DFT results

Formula; System; Functional; Remark; Result
clean (0001) facet of Ru; "reaction [C8H17S]* + HfCl4 → Cl* + [C8H17S]HfCl3 at a full inhibitor layer of 1-octanethiol (bound by OctSH → C8H17S* + ½ H2; 5.7 per nm²), slab cell with a surface area of 1.57 nm²"; optB88-vdW//r²SCAN+rVV10; "not checked against measurements; the top may be a constrained point on the way into the layer"; apparent barrier (transition state vs. separated reactants) 2.76 eV
a-HfO₂ (6.7 OH/nm²); "reaction [C4H10O3Si]H* + Hf(NMe2)4 → [C4H10O3Si]Hf(NMe2)3* + HNMe2 (Hf(NMe2)4 = tetrakis(dimethylamido)hafnium) at a full inhibitor layer of butyltrihydroxysilane (bound by Si(nBu)(OH)3 + OH* → SiC4H11O3* + H2O; 4.2 per nm²), less one molecule per cell,, slab cell with a surface area of 1.19 nm²"; r²SCAN+rVV10; "not checked against measurements; one patch of a glass that a learned potential made; the reference layer relaxed to a lower form"; "apparent barrier (transition state vs. separated reactants) -0.83 eV; E_a from the adsorbed state 0.15 eV; reaction energy with the products still adsorbed, referenced to the separated reactants -1.93 eV; overall energy change of reaction from isolated reactants to isolated products -1.25 eV"